a bilayer of GaSe-type GaInS2 (S-Ga-In-S from the bottom) on GaSe in AbbA CbbC stacking, sites lettered from the bottom, anions in capitals, strained to a common lattice
functional: r2SCAN+rVV10
remark: not checked against measurements
E_rel vs. AbbA BaaB stacking: 1.32 meV per unit cell
interlayer spacing d (between the facing atomic planes): 3.199 angstrom
electrostatic potential jump from the vacuum below to the vacuum above: -393.5 mV
interlayer shear phonon frequency with the layers treated as rigid: 14.4 cm-1
layer-breathing mode (LBM) frequency for rigid layers: 24.8 cm-1
electron transfer between the layers (positive when the upper layer gains electrons): 0.52 ×10¹² cm⁻²

bilayer of GaSe-type In2SSe (Se-In-In-S from the bottom) on GaSe-type In2SSe (S-In-In-Se from the bottom) midway between AbbA BaaB and AbbA CbbC stacking, registry given bottom first, anions in caps
functional: DFT-LDA
remark: not checked against measurements
E_rel vs. AbbA BaaB stacking: 17.26 meV per unit cell
interlayer spacing d (between the facing atomic planes): 3.052 angstrom

bilayer of GaSe-type Ga2SSe (S-Ga-Ga-Se from the bottom) on GaSe-type Ga2SSe (Se-Ga-Ga-S from the bottom) in AbbA AccA stacking, registry given bottom first, anions in caps
functional: rev-vdW-DF2
remark: not checked against measurements; sensitive to the choice of valence shells
E_rel vs. AbbA BaaB stacking: 66.58 meV per unit cell
interlayer spacing d (between the facing atomic planes): 3.752 angstrom

bilayer of GaSe-type GaInTe2 (Te-In-Ga-Te from the bottom) on GaSe-type GaInTe2 (Te-Ga-In-Te from the bottom) midway between AbbA BaaB and AbbA CbbC stacking, registry given bottom first, anions in caps
functional: r2SCAN+rVV10
remark: not checked against measurements
E_rel vs. AbbA BaaB stacking: 20.27 meV per unit cell
interlayer spacing d (between the facing atomic planes): 3.584 angstrom